| Formula | Space group | Case | Theory | Remark | Result |
|---|---|---|---|---|---|
| MnFe₂PdNi₂ | No. 47 | 1.5 GPa | DFT-PBEsol | - | density of states within about 0.4 eV of the Fermi level 0.965 states/eV per atom; largest spin moment on one atom 2.868 μB |
| Nb₂WAl₁₂ | No. 8 | - | DFT-r2SCAN | - | density of states within about 0.4 eV of the Fermi level 0.406 states/eV per atom |
| C₂₀H₂₀F₆O₄PS₁₂ | No. 2 | +0.75% [010] uniaxial strain | rVV10 | - | density of states within about 0.4 eV of the Fermi level 0.068 states/eV per atom |
| ordered Sn₀.₅₆₂₅Si₀.₄₃₇₅ | No. 156 | - | TASK | - | density of states within about 0.4 eV of the Fermi level 0.113 states/eV per atom |
| Nb₄MnRu | No. 59 | - | DFT-PBEsol | - | density of states within about 0.4 eV of the Fermi level 0.726 states/eV per atom |
| V₄Co₄Zn₃Cu | No. 107 | at the lattice parameters of V₄Ru₄Zn₃Cu | DFT-PBEsol | - | density of states within about 0.4 eV of the Fermi level 0.726 states/eV per atom; spin polarisation near the Fermi level -1.25 %; largest spin moment on one atom 0.334 μB |
| CsMnVF₆ | No. 162 | - | BEEF-vdW | - | density of states within about 0.4 eV of the Fermi level 0.487 states/eV per atom; spin polarisation near the Fermi level 100 %; largest spin moment on one atom 4.267 μB |
| face-centered tetragonal indium | - | - | DFT-r2SCAN | - | density of states within about 0.4 eV of the Fermi level 0.410 states/eV per atom |
| NbSi | No. 38 | - | DFT (LDA) | - | density of states within about 0.4 eV of the Fermi level 0.489 states/eV per atom |
| Mg₃WPt₁₂ | No. 123 | - | TPSS | - | density of states within about 0.4 eV of the Fermi level 0.673 states/eV per atom |
| NaLuTe₂ | No. 156 | ordered, space group P3m1, 25% unlike pairs | mTASK | - | density of states within about 0.4 eV of the Fermi level 0.354 states/eV per atom |
| SnGe₁₁ | No. 21 | biaxially strained by -0.5% in the (010) plane | DFT-PBEsol | - | density of states within about 0.4 eV of the Fermi level 0.050 states/eV per atom; energy relative to the unstrained cell 0.468 meV/atom; mean in-plane stress, positive in tension -0.587 GPa |
| Re₄CrSi₃ | No. 140 | - | vdW-DF-C09 | - | density of states within about 0.4 eV of the Fermi level 0.785 states/eV per atom |
| AuSnSb | No. 198 | - | MS1 | - | density of states within about 0.4 eV of the Fermi level 0.397 states/eV per atom |
| MnFeCoNi | No. 47 | 3 GPa | LAK | - | density of states within about 0.4 eV of the Fermi level 0.658 states/eV per atom; spin polarisation near the Fermi level -19.14 %; largest spin moment on one atom 3.390 μB |
| ScPd₂Ni | No. 123 | ferromagnetic | DFT-r2SCAN | - | density of states within about 0.4 eV of the Fermi level 0.673 states/eV per atom; spin polarisation near the Fermi level -43.70 %; largest spin moment on one atom 0.412 μB |
| Zr₂Ti₂Fe₂As₃ | No. 46 | - | DFT-PBEsol | - | density of states within about 0.4 eV of the Fermi level 0.662 states/eV per atom; energy relative to the Amm2 order 50.19 meV/atom |
| Ni₆CuAgIn₄ | No. 139 | at the lattice parameters of Ni₆CuAgAl₄ | DFT-HSE06 | - | density of states within about 0.4 eV of the Fermi level 0.289 states/eV per atom |
| FeNi₇B₄ | No. 35 | shear strain of +4.5% between the [001] and [010] directions | AM05 | - | density of states within about 0.4 eV of the Fermi level 0.706 states/eV per atom; spin polarisation near the Fermi level -10.92 %; largest spin moment on one atom 1.606 μB |
| FeMoSe₄Cl | No. 129 | - | DFT-HSE06 | - | density of states within about 0.4 eV of the Fermi level 0.324 states/eV per atom; largest spin moment on one atom 3.402 μB |
| C₄H₁₀Br₂AuN₁₀ | No. 2 | - | PBEsol+D3(BJ) | - | density of states within about 0.4 eV of the Fermi level 0.104 states/eV per atom |
| Zr₂FeNi₉ | No. 123 | - | DFT-PBEsol | - | density of states within about 0.4 eV of the Fermi level 0.529 states/eV per atom; spin polarisation near the Fermi level -22.79 %; largest spin moment on one atom 3.051 μB |
| W₂TiMoTe₈ | No. 156 | -0.8% [11̄00] uniaxial strain | rev-vdW-DF2 | - | density of states within about 0.4 eV of the Fermi level 0.339 states/eV per atom; energy relative to the unstrained cell 0.416 meV/atom; uniaxial stress, positive in tension -0.642 GPa |
| Ta₄MnRu | No. 59 | - | DFT-r2SCAN | - | density of states within about 0.4 eV of the Fermi level 0.507 states/eV per atom |
| IrRh5Al8 | P2/m | +1.5% biaxial strain in the (001) plane | OFR2 | - | density of states within about 0.4 eV of the Fermi level 0.430 states/eV per atom |
| Ta₈Nb₃ | No. 12 | 1.5 GPa | DFT-PBEsol | - | density of states within about 0.4 eV of the Fermi level 1.323 states/eV per atom |
| Mg₃HfIr₈ | No. 156 | - | DFT-r2SCAN | - | density of states within about 0.4 eV of the Fermi level 0.574 states/eV per atom |
| ordered Hf₀.₇₅Ti₀.₂₅Fe₂ | No. 160 | - | DFT-PBEsol | doubtful | density of states within about 0.4 eV of the Fermi level 0.962 states/eV per atom; spin polarisation near the Fermi level -11.71 %; largest spin moment on one atom 1.750 μB |
| ScIn₂S₄ | No. 74 | shear strain of +4.5% between the [100] and [001] directions | DFT-r2SCAN | - | density of states within about 0.4 eV of the Fermi level 0.401 states/eV per atom; energy relative to the unstrained cell 4.128 meV/atom; shear stress 1.250 GPa |
| tin (Sn) | No. 63 | - | optB88-vdW | - | density of states within about 0.4 eV of the Fermi level 0.490 states/eV per atom |
| CoNi₃In₂ | No. 8 | - | DFT-PBEsol | - | density of states within about 0.4 eV of the Fermi level 1.089 states/eV per atom; spin polarisation near the Fermi level -36.77 %; largest spin moment on one atom 1.212 μB |
| V₄AgAuS₈ | No. 8 | 1.5 GPa | DFT-r2SCAN | - | density of states within about 0.4 eV of the Fermi level 0.569 states/eV per atom |